heavily phosphorus-doped GaN (P63mc, 6.25% of the nitrogen replaced, 2.7×10²¹ dopant atoms/cm³), periodically repeated neutral dopants, lattice constants fixed at the undoped r2SCAN values, no SOC / LAK on r2SCAN geometries (remark: not checked against measurements; the valence band edge is ill-defined) / theoretical Ē(P p, gap) − E_V: 0.26 eV / theoretical P-p impurity band bottom relative to E_V: -0.43 eV / theoretical upper edge of the P p gap level relative to the VBM: 0.77 eV / occupation of the P p level between the VBM and CBM: 100 % / P localization of the in-gap P-p level: 28 %